Calculated properties

ordered Sc3ZnAl0.5In1.5 (No. 107); DFT (LDA) (remark: doubtful: it includes the strain energy of another functional's geometry); ΔH_mix relative to Sc3ZnAl2 (P4/mmm) and Sc3ZnIn2 (P4/mmm) 6.428 meV per atom